tetragonal MgHfZrAg (P4mm, tetragonal); GGA-PBEsol; bulk elastic modulus 83 GPa
SnGeC4Si2 (I-4); SevenNet-0 (machine-learned potential); bulk elastic modulus 193 GPa
monoclinic Ca5MnP4 (Cm, monoclinic); MACE-MPA-0 (machine-learned potential) (remark: not the ground state); bulk elastic modulus 45 GPa
Ti12Mo2FeNi (Cmmm); EAM (force field); bulk elastic modulus 125 GPa
monoclinic Cd5SSe4 (C2/m, monoclinic); PET-MAD-S 1.6 (machine-learned potential); bulk elastic modulus 66 GPa
rhombohedral YTi2Ni9 (R-3m, rhombohedral); SevenNet-l3i5 (machine-learned potential); bulk elastic modulus 179 GPa
K2NaCdF6 (I4/m); PET-MAD-S 1.6 (machine-learned potential); bulk elastic modulus 43 GPa
orthorhombic TiNb2Ge6 (C222, orthorhombic); r2SCAN meta-GGA; bulk elastic modulus 146 GPa
tetragonal Li2HgSiSe4 (I-42m, tetragonal); SevenNet-0 (machine-learned potential); bulk elastic modulus 29 GPa
monoclinic Pt5Ni (Pm, monoclinic); EAM (force field); bulk elastic modulus 245 GPa
tetragonal Ga4Al2P3As3 (P-4m2, tetragonal); GGA-PBEsol; bulk elastic modulus 78 GPa
monoclinic Ta2SnO6 (C2/m, monoclinic); GGA-PBEsol; bulk elastic modulus 98 GPa
tetragonal MgBePo2 (P-4m2, tetragonal); GGA-PBEsol; bulk elastic modulus 40 GPa
monoclinic potassium hexabromoiridate(IV) (K2IrBr6) (C2/m, monoclinic); SevenNet-0 (machine-learned potential) (remark: doubtful: the cell is unstable against strain in DFT); bulk elastic modulus 9 GPa
tetragonal Mn8Si (I4/mmm, tetragonal); GGA-PBEsol; bulk elastic modulus 289 GPa
tetragonal Cu5Al2Si (I4/mmm, tetragonal); GGA-PBEsol; bulk elastic modulus 142 GPa
rhombohedral Ti3W3Al2 (R32, rhombohedral); GGA-PBEsol; bulk elastic modulus 183 GPa
CaF2-type cobalt disilicide; DFT-LDA; bulk elastic modulus 202 GPa [experimental value: CoSi2 (Fm-3m): bulk modulus 158 GPa (298 K, 660 A film on Si(100), from fitted C11 and C12, Brillouin scattering)]
monoclinic Cd2Zn3TeSSe3 (Pm, monoclinic); PET-OMat-S (machine-learned potential); bulk elastic modulus 48 GPa
Cd4AsSe2I (I-42m); PET-OMat-S+D3(BJ) (machine-learned potential); bulk elastic modulus 40 GPa
MgCd2Zn2S5 (Imm2); GGA-PBEsol; bulk elastic modulus 67 GPa
rhombohedral Cs2K2CdP2 (R-3m, rhombohedral); HSE06 hybrid DFT; bulk elastic modulus 15 GPa
hexagonal La3Rh2In3 (P-62m, hexagonal); PET-OMat-S (machine-learned potential); bulk elastic modulus 61 GPa
tetragonal La3Pd2Si2N3 (I4/mmm, tetragonal); GGA-PBEsol; bulk elastic modulus 143 GPa